We ran r²SCAN+rVV10 on TiI4 adsorbed on SiOCH, modeled as methylated amorphous SiO2 with 2.8 Si-CH3 and 1.4 OH per nm² (1.45 nm² cell) (remark: one patch of a glass that a learned potential made; the slab may have a lower form) and found that its shortest I–H distance between the molecule and the surface (I in the molecule, H in the surface) is 2.91 angstrom and its sum of the Bader net atomic charges over the adsorbed molecule is 0.06 e.